Within TASK, a neutral iodine vacancy defect (site 1 of 3) in Y2H2BrI3 [P3m1, no. 156] (32-atom cell) is found to have a M_tot per cell of 1.009 μB and a largest atomic spin magnetic moment of 0.165 μB.
Within r2SCAN+rVV10, neutral gallium on the phosphorus site in Ga4Al2PAs5 [R3, no. 146] (48-atom cell) (remark: doubtful: the moment doesn't fit the electron count, so bands are partly filled on this k-mesh) is found to have a M_tot per cell of 1.501 μB and a largest atomic spin magnetic moment of 0.171 μB.
Within optB88-vdW, a substitutional selenium impurity at the bromine site in CuAs7PS7Br [P2_1/c, no. 14] (1 in 4) is found to have a M_tot per cell of 1.007 μB and a largest atomic spin magnetic moment of 0.123 μB.
Within LDA, Hg substituting for In in delafossite AgInO2 [R-3m] (1 in 7) (remark: doubtful) is found to have a M_tot per cell of 0.991 μB.